{"compound": "CoCu5", "space_group": "Cmmm", "method": "EAM (force field)", "remark": "without LO-TO splitting", "top optical phonon [cm-1]": 285}
{"compound": "NbMoN", "space_group": "P4/nmm", "method": "AM05", "volume [Å³/atom]": 12}
{"compound": "MoPt5", "space_group": "P-62m", "method": "r2SCAN+SOC", "theoretical band gap [eV]": 0.0}
{"compound": "PdPtBr6", "space_group": "R-3", "method": "SOGGA", "remark": "doubtful: a missing or small moment may come from starting with too little spin, or none", "energy of formation [eV/atom]": -0.4}
{"compound": "ordered Mg0.25Zn0.75Te", "space_group": "Amm2", "method": "r2SCAN", "volume [Å³/atom]": 31}
{"compound": "CdInPS", "space_group": "R3m", "system": "+1.2% uniaxial strain along [0001]", "method": "PBEsol", "theoretical smallest direct gap [eV]": 0.584}
{"compound": "Cd2Ge2PAs3", "space_group": "C2", "method": "r2SCAN", "lowest optical phonon at the zone centre (negative if imaginary) [cm⁻¹]": 50.38}
{"compound": "Ba2MgB2S6", "space_group": "C2/m", "method": "TASK", "mean electron mass [m_e]": 0.79}
{"compound": "Na2SrPbBr6", "space_group": "R3", "method": "SCAN", "mean electron mass [m_e]": 1.22}
{"compound": "KGaSe2", "space_group": "C2/c", "system": "+2.4% biaxial strain in the (001) plane", "method": "HSE06", "theoretical smallest direct gap [eV]": 3.442}
{"compound": "MoRu3Si4", "space_group": "R3", "method": "PBEsol", "remark": "without LO-TO splitting", "top optical phonon [cm-1]": 435}
{"compound": "Sn3S2Se4", "space_group": "P-3m1", "method": "HSE06+D3(BJ)", "theoretical band gap [eV]": 1.3}